First-principles data

RPBE ΔSCF on r2SCAN+rVV10 geometries gives a surface Ni atom (bonded to 6 Al and 4 Ni, and to Mo of the adsorbate; 0.2 Å below the adsorbate-free surface's top heavy atom) beside intact adsorbed MoOCl4 on clean (110) surface of NiAl (surface coverage 1.08 nm⁻²) (remark: its lab check passed, but had no case like this; may be in another magnetic state; at best metastable, as a reacted form is lower) a core-level Ni 2p3/2 binding energy (from the Fermi level, calibrated to one measured line) of 852.82 eV and a core-level Ni 2p3/2 binding-energy shift (relative to the substrate's own line) of -0.05 eV.
r2SCAN ΔSCF on r2SCAN+rVV10 geometries gives a surface Ni atom (bonded to 5 Si, and to Al of the adsorbate; 0.1 Å below the adsorbate-free surface's top heavy atom) beside intact adsorbed AlMe2Cl on clean NiSi(010) slab (Miller indices referred to the Pnma cell with b shortest) (surface coverage 0.89 nm⁻²) (remark: its lab check passed, but had no case like this; the thin slab distorts; the surface is metastable, as it has a lower form; its calibration, in a metal, may not carry over; at best metastable, as a reacted form is lower) a core-level Ni 2p3/2 binding energy (from the Fermi level, calibrated to one measured line) of 853.38 eV.